formula	case	theory	remark	result
dissociation CH3CH(CH3)OH* → CH3CH(CH2)OH* + H* on the Mo(110) surface precovered with 1.1 toluene molecules per nm²	surface cell area 1.75 nm²	rev-vdW-DF2	this method missed its lab check on clean surfaces' barriers	activation barrier relative to the adsorbed reactant 0.76 eV
splitting of surface-bound SiH3Cl into adsorbed SiH3 and one chlorine adatom on the silicon-terminated (110) face of Mo3Si precovered with 17.0 oxygen atoms per square nanometer	surface cell area 1.35 nm²	optB88-vdW//rev-vdW-DF2	the same calculation in rev-vdW-DF2 missed its lab check on clean surfaces' barriers; the surface itself rearranges; the layer rearranges into a lower form than its reference; it may split as it lands; the layer has a lower arrangement that the search missed; the barrier may be too high, as the path starts above the reactants' lowest state; counts from the reactant's rearranged layer; the top may be too high, as its layer is in a higher form than the reactant's; the search may have missed a lower arrangement of the layer; may include a further rebuilding of the surface	activation barrier relative to the adsorbed reactant 2.89 eV
surface reaction SiHI_ads → SiI_ads + H_ads on CoSi2(110), Co/Si termination	-	r2SCAN+rVV10//rev-vdW-DF2	the same calculation in rev-vdW-DF2 missed its lab check	activation barrier relative to the adsorbed reactant 0.19 eV
the reaction Ni(EtCp)2* → Ni(cyclo[C(CHCH3)CHCHCHCH])(EtCp)* + H* on Ni/Si-terminated NiSi(111) precovered with 1.3 (EtCp) per nm²	1.54 nm² cell	rev-vdW-DF2	this method missed its lab check on clean surfaces' barriers	activation barrier relative to the adsorbed reactant 0.86 eV; reverse barrier height, E_b,rev, from products at infinite separation on the surface 1.84 eV
the reaction CH3OH* → CH3O* + H* on Si-terminated ZrSi2(021) (axes c < a < b)	-	r2SCAN+rVV10//rev-vdW-DF2	the same calculation in rev-vdW-DF2 missed its lab check	activation barrier relative to the adsorbed reactant 0.42 eV; transition-state energy relative to the gas-phase reactant -0.39 eV
reaction MoH2(Cp)* → MoH2* + (Cp)* on Mo/Si-terminated tetragonal MoSi2(110)	-	RPBE//rev-vdW-DF2	-	activation barrier relative to the adsorbed reactant 2.02 eV
surface reaction Ni(CH3N(CH2)CH2CH2N(CH3)CH3)(ads) → Ni(ads) + CH3N(CH2)CH2CH2N(CH3)CH3(ads) on Ni2Al3(10-11) (Al termination)	-	optB88-vdW//rev-vdW-DF2	the same calculation in rev-vdW-DF2 missed its lab check; the surface itself rearranges	activation barrier relative to the adsorbed reactant 1.13 eV
the reaction SiH3N(CH3)2* → SiH2N(CH3)2* + H* on Ni-terminated δ-Ni2Si(100) (axes b < a < c) precovered with 13.4 Si per nm²	1.05 nm² cell	r2SCAN+rVV10//rev-vdW-DF2	the same calculation in rev-vdW-DF2 missed its lab check on clean surfaces' barriers; the surface itself rearranges	activation barrier relative to the adsorbed reactant 0.53 eV; transition-state energy relative to the gas-phase reactant -0.76 eV
elementary step IrCl(CO)3* → IrCl(CO)2* + CO* on IrAl(110) (Al/Ir termination) precovered with 3.9 C2H5 per nm²	surface cell area 1.02 nm²	rev-vdW-DF2	this method missed its lab check on clean surfaces' barriers	activation barrier relative to the adsorbed reactant 0.37 eV; E_TS(covered) − E_TS(clean), both relative to the gas phase 0.40 eV
H elimination from adsorbed SiH3CH3 to adsorbed SiH2CH3 on Si-terminated IrSi(011) (lattice axes b < a < c) carrying 5.1 F/nm²	surface cell area 1.57 nm²	r2SCAN+rVV10//rev-vdW-DF2	the same calculation in rev-vdW-DF2 missed its lab check on clean surfaces' barriers; it may split as it lands	activation barrier relative to the adsorbed reactant 0.03 eV
reaction Al(CH3CH(CH2)CH3)* → Al* + CH3CH(CH2)CH3* on Al-terminated D023-ZrAl3(110)	-	r2SCAN+rVV10//rev-vdW-DF2	the same calculation in rev-vdW-DF2 missed its lab check	activation barrier relative to the adsorbed reactant 0.84 eV
reaction Cu(Me-amd)* → Cu* + Me-amd* on Al/Cu-terminated θ-CuAl2(101)	Me-amd: N,N'-dimethylacetamidinate	optB88-vdW//rev-vdW-DF2	the same calculation in rev-vdW-DF2 missed its lab check	activation barrier relative to the adsorbed reactant 0.36 eV; transition-state energy relative to the gas-phase reactant -4.41 eV